{"formula": "ordered Ge₀.₃₇₅Sn₀.₅Si₀.₁₂₅", "sg": "Cm, monoclinic", "xc": "GGA-PBE", "mixing energy relative to Ge₃Si₅ and Ge₃Sn₅ in the Cm structure [meV per atom]": 32.80}
{"formula": "ordered Ge₀.₃₇₅Sn₀.₃₇₅Si₀.₂₅", "sg": "Cm, monoclinic", "xc": "GGA-PBEsol", "mixing energy relative to Ge₃Si₅ and Ge₃Sn₅ in the Cm structure [meV per atom]": 60.40}